Computed values

PBEsol gives W self-diffusion along the Σ11 (332)[1-10] symmetric tilt grain boundary in bcc W (remark: the same calculation in r2SCAN missed its lab check) a v_W migration energy, [1-10] direction of 1.44 eV, a v_W migration energy, [11-3] direction of 1.23 eV, a W self-interstitial migration energy along [1-10] of 0.97 eV and a W self-interstitial migration energy along [11-3] of 0.60 eV.